DFT results

At the r²SCAN+D3(BJ) level, an Y₂CaAs₂(100) slab (P4/mbm) (11.6 Å thick film) shows a work function of 3.6 eV.

At the HSEsol+SOC level, the (11-20) surface of Ta3TiC2Sn2 (P3m1) (8.0 Å film) (remark: doubtful: it includes the strain energy of another functional's geometry) shows a surface energy of 2.3 J/m².

According to hybrid DFT (HSE06), a neutral zinc antisite on the mercury site (Zn_Hg) in Zn₃HgS₃Se (R3m) (32-site supercell) has a mean outward shift of the defect site's first shell of neighbours of -0.147 Å and a largest shift of a host atom of 0.197 Å.

According to SevenNet-l3i5 (machine-learned potential), Pd₄Sc₃Mg₂ (P3̄m1) has a bulk modulus of 76 GPa.

According to r²SCAN+rVV10, a platinum substitutional on nickel (Pt_Ni) in In₂NiTe₄ (I4̄) (1/5 substitution) (remark: doubtful: it includes the strain energy of another functional's geometry) has a substitution energy of 0.1 eV.

According to DD-RSH-CAM, KN2O2SF5 (P21/m) has a theoretical widest gap near the Fermi level of 9.103 eV and a theoretical gap between filled and empty levels of 9.103 eV.

According to HISS, a Mo₄WNb₂(100) slab (Fmm2) (7.9 Å thick film) has a theoretical band gap of 0.0 eV.

At the DFT (r2SCAN) level, a carbon substitutional on nitrogen (C_N) in ZnCa₂SrN (Pmmm) (1/6 substitution) shows a substitution energy of 3.3 eV.

According to MS-B86bl, a ZrMgSb(001) slab (I4/mmm) (14.7 Å thick film) has a work function of 3.4 eV.

According to r²SCAN+SOC, a neutral missing tin atom (v_Sn) in SnZnNbTi (Pmmm) (32-site supercell, all Δμ = 0 relative to the elemental phases) has a formation energy of 2.8 eV.

According to hybrid DFT (HSE06), Al₂Ir₂CrTi₂Mg (P4̄m2) has a density of states within about 0.4 eV of the Fermi level of 0.088 states/eV per atom, a spin polarisation near the Fermi level of 82.40 % and a largest spin moment on one atom of 3.532 μB.

According to hybrid DFT (HSE06), an ordered AlP₀.₄Sb₀.₆(100) slab (Imm2) (8.3 Å thick film) has a mean distance to the nearest neighbour of 2.464 Å, a distance between the film's outermost nuclei of 7.157 Å and a shortest distance between two atoms of 2.325 Å.